First-principles data

diamond-cubic Ge in Fd-3m, substitutional gold, at the measured lattice, charge +1, atom: Ge with 3 Ge at 2.42 to 2.47 Å and 1 Au at 2.48 Å, 2.5 Å from the defect; r2SCAN ΔSCF (remark: such values missed their lab check; the ground state's spin is unsure; one k-point can split like atoms by about 0.3 eV); initial-state part of the Ge 2p shift (relative to the perfect crystal): 0.12 eV
Si<sub>0.5</sub>Ge<sub>0.5</sub> biaxially strained to match the underlying Si(001) substrate, Ge atom (bonded to 1 Si at 2.41 Å and 2 Ge at 2.46 to 2.52 Å; 2.1 Å from the defect's centre; 6.2 Å into the Si0.5Ge0.5 from the interface) at a Si vacancy (charge -1; spin moment 1 μB; 4.9 Å into the Si0.5Ge0.5 from the interface) in a stack; PBEsol ΔSCF on HSE06 geometries (remark: atoms' shifts narrowly missed their lab check; one small model of the interface); initial-state part of the Ge 2p shift (relative to the mean line inside the Si0.5Ge0.5 without the defect): -0.47 eV; final-state (screening) part of the Ge 2p shift (relative to the mean line inside the Si0.5Ge0.5 without the defect): -0.20 eV